Calculated properties

Mo at the metal/ceramic-type coincidence boundary joining Rh(111) to the Si-terminated (111) face of 3C-SiC, A = 0.75 nm² per solute, coincidence lattice of 4:3 surface meshes, azimuthal rotation 30°, SiC strained by 0.7% and 0.7%
functional: GGA-PBEsol
remark: not checked against measurements; an idealized interface, with no sites tried inside the SiC
lowest segregation energy, referenced to a substitutional site in bulk Rh (negative values favour segregation): -0.08 eV

SiH2Cl2 adsorbed on Si-terminated NbSi2(10-12) precovered with 3.9 N(CH3)2 per nm², 1.53 nm² cell
functional: r²SCAN+rVV10//rev-vdW-DF2
remark: the same calculation in rev-vdW-DF2 missed its lab check on clean surfaces; an adsorbed state may be short-lived; it may split as it lands
adsorption energy (negative values indicate binding): -0.38 eV

hafnon (hafnium(IV) silicate), $\mathrm{Pd_{i}}$, in the lowest-lying minimum on its diffusion path
functional: r²SCAN
remark: not checked against measurements
relaxation volume of the defect with charge +2, electron chemical potential at the VBM: 11.5 Å^3
Ω$_{rel}$ for q = +2 with E$_F$ at the conduction-band minimum: 19.4 Å^3

monoclinic zirconium(IV) oxide (P2$_1$/c), $\mathrm{In_{Zr}}$, charge 0, spin 1/2, about C1 symmetry, nucleus: In with 6 O at 2.10 to 2.36 Å, part of the defect, 2.5 Å from the atom with the most spin
functional: r²SCAN on HSE06 geometries
remark: a lower, rearranged state exists
indium-115 quadrupole coupling constant eQV_zz/h: 152 MHz
∫(ρ↑ − ρ↓) dV over the atom's Voronoi cell: 0.001 electrons

GaN(10$\bar{1}$0) with every surface Ga capped by one NH$_2$ and every surface N by one H, reaction N-H* + SiH3(NiPr2) → N-SiH3* + HNiPr2 (first ligand exchange), cell area 0.99 nm²
functional: HSE06-D3(BJ)//r²SCAN+rVV10
remark: not checked against measurements
adsorption energy E$_{ads}$ of the reactant (negative = exothermic): -0.69 eV
E(separated products) − E(separated reactants): -0.27 eV
reaction energy at the best site found, after byproduct desorption and relative to the separated reactants: -0.42 eV
energy of reaction with all products still adsorbed, relative to the isolated reactants: -0.59 eV
gaseous product desorption energy: 0.32 eV

non-crystalline In–Ga–Zn oxide with [In]:[Ga]:[Zn] = 3:2:1, random atom, no defects introduced
functional: r²SCAN ΔSCF
remark: not checked against measurements; a learned potential made the glass
mean Zn 2p core-level binding-energy shift over 16 sites (relative to the Zn mean in the defect-free film): -0.01 eV
Zn 2p BE shift vs. the defect-free film's Zn mean (lowest of 16 sites): -0.47 eV
highest of 16 site-resolved zinc 2p binding-energy shifts, with the zinc mean in the defect-free film taken as zero: 0.32 eV
1-sigma scatter of the zinc 2p core-electron binding energy shift (ΔCEBE) across 16 sites: 0.21 eV
Zn 2p core-level shift (CLS) averaged over the 9 sites with 4 O as bonded neighbours and referenced to the mean Zn binding energy in the defect-free film: 0.09 eV
Zn 2p core-level shift (CLS) averaged over the 6 sites with 5 O as bonded neighbours and referenced to the mean Zn binding energy in the defect-free film: -0.17 eV

Ni$_3$Si (trinickel silicide) (Pm$\bar{3}$m), bound P–vacancy pair, with the vacancy on the Ni site,, P with 11 Ni and 1 Si neighbors, one Si leaving its site to form the antisite Si_Ni, incl. vacancy formation, μ_P from P2(g), μ_Ni from pure Ni
functional: RPBE on rescaled r²SCAN geometries
remark: not checked against measurements
heat of solution without zero-point correction: -0.20 eV
zero-point-corrected dissolution energy (zero-point term from r²SCAN): -0.18 eV

peroxyacetic acid/HF oxidation of the Si-Si bond in the silicon cluster model SiHF$_2$-SiH$_3$, in water, multi-step oxidation pathway, 3 extra explicit waters, 1 mol L⁻¹ pre-associated etchant
functional: B3LYP-D4/C-PCM
remark: this method missed its lab check
free energy difference at 25 °C between the two points that fix the ωB97M-V barrier (upper minus lower): 37.0 kJ/mol

hexagonal lanthanum sesquioxide (P$\bar{3}$m1), $\mathrm{Fe_{La}}$, charge +1, spin 3, about Cs symmetry, nucleus: O with 5 La at 2.68 to 2.80 Å and 4 O at 2.97 to 3.02 Å, 3.31 Å from the atom with the most spin
functional: DD-PBE0 on HSE06 geometries
¹⁷O A$_{iso}$: -6.50 MHz
uniaxial hyperfine constant b of the oxygen-17 nucleus (A∥ = a + 2b): -20.9 MHz
C$_Q$(¹⁷O): -15.6 MHz
∫(ρ↑ − ρ↓) dV over the atom's Voronoi cell: 0.870 electrons

the reaction SiH3CH3* → SiH2CH3* + H* on Si-terminated Mo3Si(110) precovered with 8.9 Si per nm², 1.35 nm² cell
functional: RPBE//rev-vdW-DF2
remark: not checked against measurements
reaction energy for separately adsorbed reactants and products: -0.91 eV

single W atom adsorbed on the Cu(111) surface at a biaxial tensile strain of 1.5%
functional: GGA-PBEsol
remark: not checked against measurements
lowest hopping diffusion barrier: 0.010 eV

dissociation of adsorbed MoOCl$_4$ into adsorbed MoCl$_4$ and O on NH-precovered Mo(321) (10.8 NH per nm²), supercell area of 1.11 nm²
functional: harmonic transition-state theory on optB88-vdW//rev-vdW-DF2
remark: the same calculation in rev-vdW-DF2 missed its lab check on clean surfaces' barriers; the layer rearranges into a higher form than its reference, and a lower one may exist; a pose with a barely broken bond is lower; an adsorbed state may be short-lived; only an estimate, as no saddle converged; may be too fast, as any rise to the separated fragments isn't counted
log10 k$_{fwd}$ (s⁻¹) at 200 °C: 6.1
log10 k$_{fwd}$ (s⁻¹) at 300 °C: 7.3
log10 k$_{fwd}$ (s⁻¹) at 400 °C: 8.1

solid Mg(C5Me5)(C2H12B2N)(thf) (C2H12B2N has SMILES [BH3-][N+]([BH3-])(C)C), P21/c molecular crystal with 4 formula units in the primitive unit cell
functional: r²SCAN-D4//rev-vdW-DF2
remark: the same calculation in rev-vdW-DF2 missed its lab check on differences between like compounds
static-lattice sublimation energy: 119.0 kJ/mol
sublimation enthalpy ΔH$_{sub}$ at 298 K: 114.3 kJ/mol
dispersion component (D4) of the static energy of sublimation: 74.2 kJ/mol

InP (indium monophosphide) (F$\bar{4}$3m), substitutional Mn on the In site at the P core of the Lomer edge dislocation, Burgers vector 1/2⟨110⟩, line along ⟨110⟩, glide plane (001), core structure: 5/7 ring, one defect per 16.7 Å of line
functional: r²SCAN
remark: not checked against measurements; the crystal between the cell's cores is strongly sheared
charge transition level ε(0/-1) in the bulk, relative to the VBM: 0.17 eV

As substituting for one Ni atom in the outermost layer of the ferromagnetic Ni(100) surface
functional: BEEF-vdW on rescaled rev-vdW-DF2 geometries
remark: the same calculation in rev-vdW-DF2 missed its lab check on pure metals
E$_{sub}$ (As from AsH$_3$(g) − 3/2 H$_2$(g), Ni to FM bulk Ni): -2.32 eV
segregation energy E$_{seg}$ with respect to the same type of site at a depth of 5.2 Å (negative if this site is favoured): -1.14 eV

Ge(111) with a single hydrogen atom chemisorbed on each first-layer germanium atom, etch step (*Ge)GeH2F + HCl(g) → *GeH + GeH2ClF(g) (HCl breaking the last Ge-Ge back bond), cell area 1.25 nm²
functional: rev-vdW-DF2//r²SCAN+rVV10
remark: not checked against measurements
adsorption energy E$_{ads}$ before reaction (negative = exothermic): -0.31 eV
E(separated products) − E(separated reactants): -0.09 eV
reaction energy ΔE$_r$ (free reactants to adsorbed products, desorption excluded): -0.29 eV
desorption energy of the gas-phase product: 0.21 eV